Relaxed structures from a DFT study of these cases:
- a 2-atom Mn cluster on Mo(110), with half a layer of O in threefold hollows (2×1)
- a single Mn adatom on Mo(110), with half a layer of O in threefold hollows (2×1)
- a 3-atom Mn cluster on Mo(110), with half a layer of O in threefold hollows (2×1)

They can include metastable forms and reference structures, such as a clean host or a free molecule. Learned potentials proposed many of the starting structures, and made any amorphous part.

A slab (MnMo64O8, net moment 4.3 μB), relaxed in r2SCAN+rVV10 with the first 32 atoms held:
73
Lattice="10.8912 0 0 -3.6304 10.2683 0 0 0 26.3" pbc="T T F"
Mo 0.908 1.284 2
Mo 3.63 1.284 2
Mo 6.353 1.284 2
Mo 9.076 1.284 2
Mo 0 3.851 2
Mo 2.723 3.851 2
Mo 5.446 3.851 2
Mo 8.168 3.851 2
Mo -0.908 6.418 2
Mo 1.815 6.418 2
Mo 4.538 6.418 2
Mo 7.261 6.418 2
Mo -1.815 8.985 2
Mo 0.908 8.985 2
Mo 3.63 8.985 2
Mo 6.353 8.985 2
Mo 0 0 4.223
Mo 2.723 0 4.223
Mo 5.446 0 4.223
Mo 8.168 0 4.223
Mo -0.908 2.567 4.223
Mo 1.815 2.567 4.223
Mo 4.538 2.567 4.223
Mo 7.261 2.567 4.223
Mo -1.815 5.134 4.223
Mo 0.908 5.134 4.223
Mo 3.63 5.134 4.223
Mo 6.353 5.134 4.223
Mo -2.723 7.701 4.223
Mo 0 7.701 4.223
Mo 2.723 7.701 4.223
Mo 5.446 7.701 4.223
Mo 3.615 1.304 6.425
Mo 9.058 1.299 6.435
Mo 2.705 3.861 6.431
Mo 8.154 3.86 6.434
Mo 1.797 6.43 6.429
Mo 7.24 6.425 6.428
Mo 0.891 9.005 6.431
Mo 6.327 9.005 6.417
Mo 0.903 1.288 6.485
Mo 6.349 1.29 6.485
Mo -0.008 3.863 6.493
Mo 5.444 3.855 6.484
Mo -0.904 6.432 6.482
Mo 4.533 6.423 6.479
Mo -1.801 9.008 6.459
Mo 3.629 8.987 6.482
Mo 5.329 0.076 8.635
Mo 10.781 0.072 8.637
Mo 4.429 2.638 8.63
Mo 9.874 2.652 8.638
Mo 3.516 5.219 8.627
Mo 8.954 5.19 8.633
Mo 2.615 7.781 8.634
Mo 8.027 7.824 8.572
Mo 1.836 2.52 8.701
Mo 7.275 2.533 8.702
Mo 0.932 5.102 8.717
Mo 6.382 5.098 8.718
Mo 0.019 7.666 8.683
Mo 5.463 7.672 8.702
Mo -0.907 10.205 8.7
Mo 4.551 10.238 8.695
O 1.305 0.902 9.819
O 6.745 0.907 9.814
O 0.413 3.463 9.818
O 5.825 3.461 9.82
O 4.932 6.038 9.815
O 4.03 8.615 9.818
O -0.437 6.023 9.95
O -1.346 8.566 9.952
Mn -2.045 6.846 10.861

A slab (MnMo64O8, net moment 4.1 μB), relaxed in RPBE with the first 32 atoms held:
73
Lattice="10.8912 0 0 -3.6304 10.2683 0 0 0 26.3" pbc="T T F"
Mo 0.908 1.284 2
Mo 3.63 1.284 2
Mo 6.353 1.284 2
Mo 9.076 1.284 2
Mo 0 3.851 2
Mo 2.723 3.851 2
Mo 5.446 3.851 2
Mo 8.168 3.851 2
Mo -0.908 6.418 2
Mo 1.815 6.418 2
Mo 4.538 6.418 2
Mo 7.261 6.418 2
Mo -1.815 8.985 2
Mo 0.908 8.985 2
Mo 3.63 8.985 2
Mo 6.353 8.985 2
Mo 0 0 4.223
Mo 2.723 0 4.223
Mo 5.446 0 4.223
Mo 8.168 0 4.223
Mo -0.908 2.567 4.223
Mo 1.815 2.567 4.223
Mo 4.538 2.567 4.223
Mo 7.261 2.567 4.223
Mo -1.815 5.134 4.223
Mo 0.908 5.134 4.223
Mo 3.63 5.134 4.223
Mo 6.353 5.134 4.223
Mo -2.723 7.701 4.223
Mo 0 7.701 4.223
Mo 2.723 7.701 4.223
Mo 5.446 7.701 4.223
Mo 0.904 1.286 6.529
Mo 3.613 1.303 6.468
Mo 6.349 1.288 6.532
Mo 9.055 1.3 6.475
Mo -0.007 3.861 6.539
Mo 2.704 3.864 6.471
Mo 5.442 3.854 6.53
Mo 8.151 3.86 6.475
Mo -0.904 6.433 6.527
Mo 1.794 6.432 6.473
Mo 4.535 6.421 6.527
Mo 7.241 6.424 6.47
Mo -1.803 9.006 6.499
Mo 0.889 9.005 6.471
Mo 3.629 8.987 6.529
Mo 6.327 9.003 6.459
Mo 5.325 0.082 8.711
Mo 10.775 0.077 8.709
Mo 4.427 2.655 8.705
Mo 9.87 2.658 8.715
Mo 3.515 5.223 8.705
Mo 8.956 5.193 8.713
Mo 2.609 7.79 8.709
Mo 8.033 7.822 8.653
Mo 1.826 2.525 8.779
Mo 7.265 2.539 8.784
Mo 0.921 5.106 8.798
Mo 6.37 5.107 8.806
Mo 0.008 7.669 8.77
Mo 5.452 7.676 8.783
Mo -0.916 10.209 8.777
Mo 4.54 10.243 8.774
O 1.307 0.901 9.929
O 6.747 0.909 9.931
O 0.416 3.463 9.935
O 5.829 3.463 9.944
O 4.924 6.04 9.939
O 4.032 8.616 9.936
O -0.428 6.032 10.076
O -1.353 8.573 10.068
Mn -2.131 6.797 10.917

A slab (MnMo64O8, net moment 3.9 μB), relaxed in PBEsol with the first 32 atoms held:
73
Lattice="10.8912 0 0 -3.6304 10.2683 0 0 0 26.3" pbc="T T F"
Mo 0.908 1.284 2
Mo 3.63 1.284 2
Mo 6.353 1.284 2
Mo 9.076 1.284 2
Mo 0 3.851 2
Mo 2.723 3.851 2
Mo 5.446 3.851 2
Mo 8.168 3.851 2
Mo -0.908 6.418 2
Mo 1.815 6.418 2
Mo 4.538 6.418 2
Mo 7.261 6.418 2
Mo -1.815 8.985 2
Mo 0.908 8.985 2
Mo 3.63 8.985 2
Mo 6.353 8.985 2
Mo 0 0 4.223
Mo 2.723 0 4.223
Mo 5.446 0 4.223
Mo 8.168 0 4.223
Mo -0.908 2.567 4.223
Mo 1.815 2.567 4.223
Mo 4.538 2.567 4.223
Mo 7.261 2.567 4.223
Mo -1.815 5.134 4.223
Mo 0.908 5.134 4.223
Mo 3.63 5.134 4.223
Mo 6.353 5.134 4.223
Mo -2.723 7.701 4.223
Mo 0 7.701 4.223
Mo 2.723 7.701 4.223
Mo 5.446 7.701 4.223
Mo 3.614 1.303 6.409
Mo 9.056 1.3 6.414
Mo 2.706 3.864 6.411
Mo 8.152 3.856 6.41
Mo 1.795 6.432 6.411
Mo 7.243 6.421 6.409
Mo -1.804 9.012 6.432
Mo 0.891 9.004 6.412
Mo 6.326 9.005 6.398
Mo 0.9 1.289 6.46
Mo 6.345 1.29 6.463
Mo -0.009 3.863 6.469
Mo 5.439 3.856 6.461
Mo -0.908 6.438 6.46
Mo 4.533 6.425 6.46
Mo 3.625 8.99 6.46
Mo 8.036 7.832 8.534
Mo 5.333 0.088 8.595
Mo 10.781 0.082 8.592
Mo 4.435 2.659 8.589
Mo 9.88 2.661 8.598
Mo 3.523 5.229 8.589
Mo 8.963 5.184 8.59
Mo 0.008 7.674 8.64
Mo 2.616 7.793 8.593
Mo 4.54 10.244 8.649
Mo 1.827 2.527 8.652
Mo 7.264 2.541 8.657
Mo 0.921 5.107 8.669
Mo 6.371 5.11 8.681
Mo 5.45 7.678 8.657
Mo -0.919 10.21 8.653
O 1.316 0.903 9.769
O 6.755 0.91 9.77
O 0.428 3.464 9.773
O 5.843 3.466 9.782
O 4.934 6.042 9.778
O 4.037 8.617 9.774
O -0.421 6.02 9.913
O -1.356 8.57 9.907
Mn -2.064 6.81 10.66

A slab (Mn2Mo64O8, net moment 0.7 μB), relaxed in r2SCAN+rVV10 with the first 32 atoms held:
74
Lattice="10.8912 0 0 -3.6304 10.2683 0 0 0 26.3" pbc="T T F"
Mo 0.908 1.284 2
Mo 3.63 1.284 2
Mo 6.353 1.284 2
Mo 9.076 1.284 2
Mo 0 3.851 2
Mo 2.723 3.851 2
Mo 5.446 3.851 2
Mo 8.168 3.851 2
Mo -0.908 6.418 2
Mo 1.815 6.418 2
Mo 4.538 6.418 2
Mo 7.261 6.418 2
Mo -1.815 8.985 2
Mo 0.908 8.985 2
Mo 3.63 8.985 2
Mo 6.353 8.985 2
Mo 0 0 4.223
Mo 2.723 0 4.223
Mo 5.446 0 4.223
Mo 8.168 0 4.223
Mo -0.908 2.567 4.223
Mo 1.815 2.567 4.223
Mo 4.538 2.567 4.223
Mo 7.261 2.567 4.223
Mo -1.815 5.134 4.223
Mo 0.908 5.134 4.223
Mo 3.63 5.134 4.223
Mo 6.353 5.134 4.223
Mo -2.723 7.701 4.223
Mo 0 7.701 4.223
Mo 2.723 7.701 4.223
Mo 5.446 7.701 4.223
Mo 3.618 1.304 6.43
Mo 9.064 1.305 6.432
Mo 2.704 3.869 6.429
Mo 8.155 3.87 6.437
Mo 1.797 6.433 6.444
Mo 7.252 6.434 6.444
Mo 0.892 8.996 6.426
Mo 6.34 9.006 6.438
Mo 0.913 1.298 6.484
Mo 6.344 1.293 6.477
Mo -0.007 3.861 6.489
Mo 5.441 3.857 6.485
Mo -0.92 6.435 6.508
Mo 4.528 6.417 6.466
Mo -1.819 8.995 6.504
Mo 3.615 8.982 6.472
Mo 5.351 0.083 8.639
Mo 4.427 2.658 8.64
Mo 9.882 2.652 8.644
Mo 3.522 5.203 8.627
Mo 8.966 5.222 8.647
Mo 2.607 7.831 8.638
Mo 10.737 0.068 8.671
Mo 1.829 2.507 8.691
Mo 7.288 2.526 8.7
Mo 0.937 5.085 8.72
Mo 6.386 5.087 8.712
Mo 5.439 7.613 8.655
Mo 0.044 7.665 8.725
Mo 8.027 7.808 8.708
Mo -0.874 10.24 8.668
Mo 4.529 10.24 8.666
O 6.763 0.912 9.833
O 0.409 3.467 9.825
O 5.843 3.463 9.817
O -0.502 6.034 9.828
O 4.918 5.996 9.82
O 1.448 0.899 9.961
O -1.301 8.603 9.961
O 4.128 8.575 9.959
Mn 5.812 9.114 10.891
Mn -2.561 9.607 11.19

A slab (Mn2Mo64O8), relaxed in r2SCAN+rVV10 with the first 32 atoms held:
74
Lattice="10.8912 0 0 -3.6304 10.2683 0 0 0 26.3" pbc="T T F"
Mo 0.908 1.284 2
Mo 3.63 1.284 2
Mo 6.353 1.284 2
Mo 9.076 1.284 2
Mo 0 3.851 2
Mo 2.723 3.851 2
Mo 5.446 3.851 2
Mo 8.168 3.851 2
Mo -0.908 6.418 2
Mo 1.815 6.418 2
Mo 4.538 6.418 2
Mo 7.261 6.418 2
Mo -1.815 8.985 2
Mo 0.908 8.985 2
Mo 3.63 8.985 2
Mo 6.353 8.985 2
Mo 0 0 4.223
Mo 2.723 0 4.223
Mo 5.446 0 4.223
Mo 8.168 0 4.223
Mo -0.908 2.567 4.223
Mo 1.815 2.567 4.223
Mo 4.538 2.567 4.223
Mo 7.261 2.567 4.223
Mo -1.815 5.134 4.223
Mo 0.908 5.134 4.223
Mo 3.63 5.134 4.223
Mo 6.353 5.134 4.223
Mo -2.723 7.701 4.223
Mo 0 7.701 4.223
Mo 2.723 7.701 4.223
Mo 5.446 7.701 4.223
Mo 3.622 1.298 6.439
Mo 9.059 1.292 6.425
Mo 2.711 3.871 6.424
Mo 8.157 3.864 6.435
Mo 1.794 6.441 6.424
Mo 7.244 6.441 6.427
Mo 0.9 9.005 6.444
Mo 0.895 1.283 6.473
Mo 6.348 1.296 6.507
Mo -0.014 3.862 6.471
Mo 5.453 3.867 6.485
Mo -0.913 6.426 6.483
Mo 4.545 6.439 6.477
Mo -1.823 8.989 6.481
Mo 3.621 8.996 6.499
Mo 6.343 9.007 6.454
Mo 10.79 0.143 8.637
Mo 1.779 2.525 8.636
Mo 9.883 2.635 8.642
Mo 3.494 5.245 8.596
Mo 8.961 5.237 8.633
Mo 2.613 7.78 8.644
Mo 5.32 0.103 8.705
Mo 7.298 2.517 8.708
Mo 4.399 2.616 8.684
Mo 0.934 5.096 8.7
Mo 6.374 5.083 8.681
Mo 5.452 7.604 8.722
Mo 0.025 7.659 8.705
Mo 8.053 7.763 8.65
Mo -0.9 10.195 8.682
Mo 4.584 10.206 8.716
O 6.804 0.881 9.841
O 0.404 3.479 9.821
O -0.504 6.036 9.818
O -1.444 8.573 9.825
O 4.037 8.587 9.831
O 1.443 0.901 9.985
O 6.023 3.488 9.959
O 4.972 5.941 9.972
Mn 3.09 1.654 10.884
Mn 4.401 4.173 10.95

A slab (Mn2Mo64O8, net moment 0.8 μB), relaxed in r2SCAN+rVV10 with the first 32 atoms held:
74
Lattice="10.8912 0 0 -3.6304 10.2683 0 0 0 26.3" pbc="T T F"
Mo 0.908 1.284 2
Mo 3.63 1.284 2
Mo 6.353 1.284 2
Mo 9.076 1.284 2
Mo 0 3.851 2
Mo 2.723 3.851 2
Mo 5.446 3.851 2
Mo 8.168 3.851 2
Mo -0.908 6.418 2
Mo 1.815 6.418 2
Mo 4.538 6.418 2
Mo 7.261 6.418 2
Mo -1.815 8.985 2
Mo 0.908 8.985 2
Mo 3.63 8.985 2
Mo 6.353 8.985 2
Mo 0 0 4.223
Mo 2.723 0 4.223
Mo 5.446 0 4.223
Mo 8.168 0 4.223
Mo -0.908 2.567 4.223
Mo 1.815 2.567 4.223
Mo 4.538 2.567 4.223
Mo 7.261 2.567 4.223
Mo -1.815 5.134 4.223
Mo 0.908 5.134 4.223
Mo 3.63 5.134 4.223
Mo 6.353 5.134 4.223
Mo -2.723 7.701 4.223
Mo 0 7.701 4.223
Mo 2.723 7.701 4.223
Mo 5.446 7.701 4.223
Mo 3.616 1.304 6.423
Mo 9.062 1.303 6.425
Mo 2.702 3.867 6.423
Mo 8.154 3.869 6.432
Mo 1.797 6.432 6.439
Mo 7.252 6.431 6.441
Mo 0.89 8.996 6.422
Mo 6.338 9.005 6.433
Mo 0.916 1.296 6.481
Mo 6.348 1.292 6.471
Mo -0.004 3.858 6.486
Mo 5.441 3.855 6.479
Mo -0.92 6.433 6.502
Mo 4.528 6.415 6.458
Mo -1.816 8.995 6.498
Mo 3.616 8.982 6.469
Mo 5.353 0.08 8.627
Mo 9.878 2.648 8.634
Mo 4.429 2.652 8.629
Mo 3.52 5.198 8.616
Mo 8.966 5.218 8.643
Mo 5.432 7.619 8.642
Mo 2.605 7.827 8.632
Mo 10.74 0.065 8.662
Mo 1.828 2.518 8.687
Mo 7.283 2.531 8.69
Mo 0.928 5.095 8.707
Mo 6.382 5.094 8.701
Mo 0.036 7.674 8.711
Mo 8.023 7.806 8.706
Mo -0.875 10.248 8.66
Mo 4.533 10.246 8.667
O 6.765 0.909 9.826
O 0.412 3.47 9.815
O 5.848 3.464 9.809
O -0.499 6.04 9.823
O 4.921 5.996 9.81
O 1.443 0.903 9.95
O 4.125 8.575 9.949
O -1.301 8.612 9.951
Mn 5.816 9.089 10.882
Mn -2.557 9.614 11.184

A slab (Mn2Mo64O8, net moment 0.2 μB), relaxed in r2SCAN+rVV10 with the first 32 atoms held:
74
Lattice="10.8912 0 0 -3.6304 10.2683 0 0 0 26.3" pbc="T T F"
Mo 0.908 1.284 2
Mo 3.63 1.284 2
Mo 6.353 1.284 2
Mo 9.076 1.284 2
Mo 0 3.851 2
Mo 2.723 3.851 2
Mo 5.446 3.851 2
Mo 8.168 3.851 2
Mo -0.908 6.418 2
Mo 1.815 6.418 2
Mo 4.538 6.418 2
Mo 7.261 6.418 2
Mo -1.815 8.985 2
Mo 0.908 8.985 2
Mo 3.63 8.985 2
Mo 6.353 8.985 2
Mo 0 0 4.223
Mo 2.723 0 4.223
Mo 5.446 0 4.223
Mo 8.168 0 4.223
Mo -0.908 2.567 4.223
Mo 1.815 2.567 4.223
Mo 4.538 2.567 4.223
Mo 7.261 2.567 4.223
Mo -1.815 5.134 4.223
Mo 0.908 5.134 4.223
Mo 3.63 5.134 4.223
Mo 6.353 5.134 4.223
Mo -2.723 7.701 4.223
Mo 0 7.701 4.223
Mo 2.723 7.701 4.223
Mo 5.446 7.701 4.223
Mo 3.62 1.294 6.436
Mo 9.057 1.291 6.422
Mo 2.711 3.869 6.418
Mo 8.153 3.864 6.43
Mo 1.793 6.441 6.419
Mo 7.242 6.441 6.424
Mo 0.899 9.004 6.44
Mo 6.343 9.007 6.449
Mo 0.896 1.282 6.471
Mo 6.349 1.294 6.502
Mo -0.012 3.861 6.466
Mo 5.454 3.865 6.48
Mo -0.912 6.424 6.477
Mo 4.549 6.438 6.475
Mo -1.823 8.988 6.476
Mo 3.623 8.993 6.494
Mo 10.791 0.136 8.633
Mo 1.782 2.53 8.632
Mo 9.885 2.63 8.632
Mo 3.494 5.24 8.587
Mo 8.965 5.233 8.623
Mo 2.612 7.778 8.638
Mo 8.054 7.759 8.64
Mo 5.322 0.102 8.699
Mo 7.296 2.526 8.698
Mo 4.401 2.615 8.676
Mo 0.929 5.101 8.691
Mo 6.373 5.092 8.674
Mo 5.447 7.616 8.715
Mo 0.02 7.664 8.695
Mo -0.904 10.201 8.673
Mo 4.574 10.214 8.703
O 6.806 0.887 9.834
O 0.407 3.477 9.814
O -0.502 6.036 9.812
O -1.437 8.573 9.816
O 4.038 8.589 9.827
O 6.019 3.492 9.947
O 1.444 0.9 9.976
O 4.975 5.946 9.961
Mn 3.09 1.665 10.878
Mn 4.398 4.178 10.945

A slab (Mn2Mo64O8, net moment 0.3 μB), relaxed in RPBE with the first 32 atoms held:
74
Lattice="10.8912 0 0 -3.6304 10.2683 0 0 0 26.3" pbc="T T F"
Mo 0.908 1.284 2
Mo 3.63 1.284 2
Mo 6.353 1.284 2
Mo 9.076 1.284 2
Mo 0 3.851 2
Mo 2.723 3.851 2
Mo 5.446 3.851 2
Mo 8.168 3.851 2
Mo -0.908 6.418 2
Mo 1.815 6.418 2
Mo 4.538 6.418 2
Mo 7.261 6.418 2
Mo -1.815 8.985 2
Mo 0.908 8.985 2
Mo 3.63 8.985 2
Mo 6.353 8.985 2
Mo 0 0 4.223
Mo 2.723 0 4.223
Mo 5.446 0 4.223
Mo 8.168 0 4.223
Mo -0.908 2.567 4.223
Mo 1.815 2.567 4.223
Mo 4.538 2.567 4.223
Mo 7.261 2.567 4.223
Mo -1.815 5.134 4.223
Mo 0.908 5.134 4.223
Mo 3.63 5.134 4.223
Mo 6.353 5.134 4.223
Mo -2.723 7.701 4.223
Mo 0 7.701 4.223
Mo 2.723 7.701 4.223
Mo 5.446 7.701 4.223
Mo 0.916 1.291 6.524
Mo 3.612 1.304 6.463
Mo 6.351 1.287 6.514
Mo 9.063 1.299 6.47
Mo -0.003 3.855 6.527
Mo 2.699 3.865 6.459
Mo 5.442 3.853 6.523
Mo 8.151 3.87 6.473
Mo -0.923 6.432 6.549
Mo 1.794 6.432 6.472
Mo 4.53 6.412 6.496
Mo 7.247 6.43 6.489
Mo -1.816 8.996 6.548
Mo 0.886 8.997 6.462
Mo 3.621 8.981 6.509
Mo 6.338 9.003 6.487
Mo 5.35 0.087 8.694
Mo 9.876 2.649 8.704
Mo 4.432 2.664 8.696
Mo 3.52 5.211 8.682
Mo 8.965 5.221 8.722
Mo 5.424 7.629 8.738
Mo 2.6 7.822 8.702
Mo -0.876 10.25 8.746
Mo 10.749 0.059 8.771
Mo 1.82 2.522 8.763
Mo 7.276 2.531 8.768
Mo 0.917 5.096 8.777
Mo 6.369 5.099 8.781
Mo 0.032 7.673 8.788
Mo 8.028 7.8 8.805
Mo 4.535 10.242 8.759
O 6.764 0.906 9.936
O 0.415 3.472 9.925
O 5.852 3.463 9.923
O -0.493 6.034 9.938
O 4.918 5.987 9.93
O 1.489 0.948 10.087
O -1.245 8.611 10.092
O 4.081 8.566 10.058
Mn 5.794 9.067 10.987
Mn -2.658 9.578 11.152

A slab (Mn2Mo64O8, net moment 0.2 μB), relaxed in PBEsol with the first 32 atoms held:
74
Lattice="10.8912 0 0 -3.6304 10.2683 0 0 0 26.3" pbc="T T F"
Mo 0.908 1.284 2
Mo 3.63 1.284 2
Mo 6.353 1.284 2
Mo 9.076 1.284 2
Mo 0 3.851 2
Mo 2.723 3.851 2
Mo 5.446 3.851 2
Mo 8.168 3.851 2
Mo -0.908 6.418 2
Mo 1.815 6.418 2
Mo 4.538 6.418 2
Mo 7.261 6.418 2
Mo -1.815 8.985 2
Mo 0.908 8.985 2
Mo 3.63 8.985 2
Mo 6.353 8.985 2
Mo 0 0 4.223
Mo 2.723 0 4.223
Mo 5.446 0 4.223
Mo 8.168 0 4.223
Mo -0.908 2.567 4.223
Mo 1.815 2.567 4.223
Mo 4.538 2.567 4.223
Mo 7.261 2.567 4.223
Mo -1.815 5.134 4.223
Mo 0.908 5.134 4.223
Mo 3.63 5.134 4.223
Mo 6.353 5.134 4.223
Mo -2.723 7.701 4.223
Mo 0 7.701 4.223
Mo 2.723 7.701 4.223
Mo 5.446 7.701 4.223
Mo 0.918 1.301 6.445
Mo 3.616 1.301 6.407
Mo 6.348 1.29 6.448
Mo 9.061 1.302 6.406
Mo 2.699 3.863 6.401
Mo 8.153 3.87 6.413
Mo 1.797 6.435 6.413
Mo 4.521 6.404 6.419
Mo 7.249 6.426 6.423
Mo 0.889 8.996 6.403
Mo 3.62 8.983 6.446
Mo 6.341 9 6.421
Mo -0.007 3.86 6.458
Mo 5.439 3.852 6.455
Mo -0.927 6.437 6.481
Mo -1.818 9 6.483
Mo 5.361 0.086 8.586
Mo 10.771 0.095 8.624
Mo 1.815 2.527 8.639
Mo 7.278 2.533 8.646
Mo 4.439 2.663 8.583
Mo 9.884 2.655 8.59
Mo 3.523 5.21 8.56
Mo 8.972 5.231 8.607
Mo 5.409 7.606 8.6
Mo 2.617 7.836 8.595
Mo 4.53 10.248 8.636
Mo -0.871 10.254 8.625
Mo 0.917 5.098 8.651
Mo 6.367 5.094 8.654
Mo 0.032 7.673 8.665
Mo 8.026 7.787 8.697
O 6.771 0.909 9.779
O 0.421 3.478 9.765
O 5.858 3.458 9.764
O -0.476 6.033 9.778
O 4.923 5.974 9.769
O 1.488 0.959 9.932
O -1.242 8.59 9.935
O 4.118 8.57 9.898
Mn 5.905 9.036 10.646
Mn -2.661 9.57 10.813

A slab (Mn3Mo64O8, net moment 4.3 μB), relaxed in r2SCAN+rVV10 with the first 32 atoms held:
75
Lattice="10.8912 0 0 -3.6304 10.2683 0 0 0 26.3" pbc="T T F"
Mo 0.908 1.284 2
Mo 3.63 1.284 2
Mo 6.353 1.284 2
Mo 9.076 1.284 2
Mo 0 3.851 2
Mo 2.723 3.851 2
Mo 5.446 3.851 2
Mo 8.168 3.851 2
Mo -0.908 6.418 2
Mo 1.815 6.418 2
Mo 4.538 6.418 2
Mo 7.261 6.418 2
Mo -1.815 8.985 2
Mo 0.908 8.985 2
Mo 3.63 8.985 2
Mo 6.353 8.985 2
Mo 0 0 4.223
Mo 2.723 0 4.223
Mo 5.446 0 4.223
Mo 8.168 0 4.223
Mo -0.908 2.567 4.223
Mo 1.815 2.567 4.223
Mo 4.538 2.567 4.223
Mo 7.261 2.567 4.223
Mo -1.815 5.134 4.223
Mo 0.908 5.134 4.223
Mo 3.63 5.134 4.223
Mo 6.353 5.134 4.223
Mo -2.723 7.701 4.223
Mo 0 7.701 4.223
Mo 2.723 7.701 4.223
Mo 5.446 7.701 4.223
Mo 9.06 1.285 6.424
Mo 2.718 3.863 6.427
Mo 8.151 3.869 6.419
Mo 1.806 6.43 6.44
Mo 7.251 6.434 6.442
Mo 0.895 9.004 6.43
Mo 6.339 9 6.439
Mo 0.898 1.281 6.458
Mo 3.611 1.305 6.457
Mo 6.343 1.292 6.494
Mo -0.015 3.865 6.452
Mo 5.443 3.854 6.503
Mo -0.916 6.442 6.463
Mo 4.55 6.43 6.479
Mo -1.823 8.995 6.493
Mo 3.627 8.985 6.49
Mo 5.335 0.072 8.64
Mo 10.777 0.11 8.627
Mo 9.846 2.641 8.605
Mo 0.965 5.145 8.599
Mo 9.021 5.176 8.636
Mo 2.633 7.808 8.65
Mo 8.064 7.774 8.643
Mo 1.772 2.529 8.679
Mo 7.268 2.517 8.708
Mo 4.403 2.689 8.71
Mo 6.396 5.098 8.708
Mo 3.537 5.197 8.671
Mo 5.473 7.64 8.71
Mo 0.025 7.666 8.692
Mo -0.868 10.221 8.722
Mo 4.57 10.209 8.721
O 6.742 0.889 9.823
O 5.889 3.464 9.847
O -1.407 8.575 9.818
O 4.036 8.592 9.848
O -0.43 6.029 9.93
O 4.978 6.036 9.854
O 1.403 0.793 9.963
Mn 2.324 3.837 10.843
Mn -0.396 4.295 10.853
Mn 0.056 1.772 10.98
O 0.823 3.292 11.915

A slab (Mn3Mo64O8, net moment 4.2 μB), relaxed in r2SCAN+rVV10 with the first 32 atoms held:
75
Lattice="10.8912 0 0 -3.6304 10.2683 0 0 0 26.3" pbc="T T F"
Mo 0.908 1.284 2
Mo 3.63 1.284 2
Mo 6.353 1.284 2
Mo 9.076 1.284 2
Mo 0 3.851 2
Mo 2.723 3.851 2
Mo 5.446 3.851 2
Mo 8.168 3.851 2
Mo -0.908 6.418 2
Mo 1.815 6.418 2
Mo 4.538 6.418 2
Mo 7.261 6.418 2
Mo -1.815 8.985 2
Mo 0.908 8.985 2
Mo 3.63 8.985 2
Mo 6.353 8.985 2
Mo 0 0 4.223
Mo 2.723 0 4.223
Mo 5.446 0 4.223
Mo 8.168 0 4.223
Mo -0.908 2.567 4.223
Mo 1.815 2.567 4.223
Mo 4.538 2.567 4.223
Mo 7.261 2.567 4.223
Mo -1.815 5.134 4.223
Mo 0.908 5.134 4.223
Mo 3.63 5.134 4.223
Mo 6.353 5.134 4.223
Mo -2.723 7.701 4.223
Mo 0 7.701 4.223
Mo 2.723 7.701 4.223
Mo 5.446 7.701 4.223
Mo 3.625 1.292 6.441
Mo 2.709 3.852 6.426
Mo 8.141 3.868 6.439
Mo 1.797 6.439 6.403
Mo 7.254 6.429 6.423
Mo 0.895 9.002 6.432
Mo 6.335 8.989 6.44
Mo 0.901 1.279 6.476
Mo 6.346 1.294 6.497
Mo 9.065 1.302 6.452
Mo -0.013 3.845 6.468
Mo 5.455 3.851 6.476
Mo -0.916 6.429 6.472
Mo 4.537 6.432 6.469
Mo -1.815 8.992 6.483
Mo 3.628 9.008 6.464
Mo 5.352 0.063 8.645
Mo 10.802 0.091 8.632
Mo 9.883 2.695 8.638
Mo 0.888 5.105 8.632
Mo 3.506 5.161 8.601
Mo 8.985 5.224 8.631
Mo 5.488 7.662 8.612
Mo 2.644 7.751 8.602
Mo 1.839 2.494 8.692
Mo 7.316 2.53 8.71
Mo 4.406 2.649 8.667
Mo 6.343 5.155 8.693
Mo 0.038 7.67 8.69
Mo 8.062 7.769 8.654
Mo -0.874 10.222 8.705
Mo 4.559 10.217 8.695
O 1.313 0.864 9.84
O 6.788 0.884 9.823
O -0.484 6.038 9.822
O -1.4 8.593 9.819
O 0.532 3.468 9.986
O 6.031 3.463 9.988
O 4.148 8.515 9.961
Mn 4.692 4.334 10.914
Mn 3.826 6.861 10.881
Mn 1.987 4.288 10.963
O 3.375 5.263 11.841

A slab (Mn3Mo64O8, net moment 4.2 μB), relaxed in RPBE with the first 32 atoms held:
75
Lattice="10.8912 0 0 -3.6304 10.2683 0 0 0 26.3" pbc="T T F"
Mo 0.908 1.284 2
Mo 3.63 1.284 2
Mo 6.353 1.284 2
Mo 9.076 1.284 2
Mo 0 3.851 2
Mo 2.723 3.851 2
Mo 5.446 3.851 2
Mo 8.168 3.851 2
Mo -0.908 6.418 2
Mo 1.815 6.418 2
Mo 4.538 6.418 2
Mo 7.261 6.418 2
Mo -1.815 8.985 2
Mo 0.908 8.985 2
Mo 3.63 8.985 2
Mo 6.353 8.985 2
Mo 0 0 4.223
Mo 2.723 0 4.223
Mo 5.446 0 4.223
Mo 8.168 0 4.223
Mo -0.908 2.567 4.223
Mo 1.815 2.567 4.223
Mo 4.538 2.567 4.223
Mo 7.261 2.567 4.223
Mo -1.815 5.134 4.223
Mo 0.908 5.134 4.223
Mo 3.63 5.134 4.223
Mo 6.353 5.134 4.223
Mo -2.723 7.701 4.223
Mo 0 7.701 4.223
Mo 2.723 7.701 4.223
Mo 5.446 7.701 4.223
Mo 1.798 6.436 6.449
Mo 0.903 1.278 6.517
Mo 3.623 1.291 6.482
Mo 6.346 1.293 6.542
Mo 9.059 1.304 6.495
Mo -0.009 3.844 6.512
Mo 2.707 3.85 6.471
Mo 5.451 3.853 6.526
Mo 8.138 3.868 6.478
Mo -0.912 6.426 6.515
Mo 4.537 6.431 6.509
Mo 7.252 6.43 6.46
Mo -1.814 8.99 6.527
Mo 0.895 9 6.472
Mo 3.627 9.005 6.506
Mo 6.334 8.991 6.478
Mo 5.353 0.061 8.718
Mo 10.8 0.099 8.699
Mo 9.875 2.699 8.712
Mo 0.891 5.105 8.728
Mo 3.519 5.157 8.695
Mo 8.982 5.229 8.701
Mo 2.65 7.742 8.688
Mo 5.485 7.667 8.682
Mo 8.062 7.778 8.725
Mo 1.83 2.499 8.774
Mo 7.302 2.541 8.793
Mo 4.407 2.643 8.752
Mo 6.341 5.163 8.774
Mo 0.031 7.672 8.767
Mo -0.883 10.224 8.783
Mo 4.548 10.22 8.77
O 6.791 0.887 9.936
O -0.491 6.038 9.931
O -1.397 8.592 9.932
O 1.313 0.861 9.951
O 0.535 3.469 10.103
O 6.058 3.499 10.133
O 4.167 8.508 10.081
Mn 4.653 4.365 10.971
Mn 3.838 6.822 10.957
Mn 2.029 4.286 11.058
O 3.378 5.268 11.999
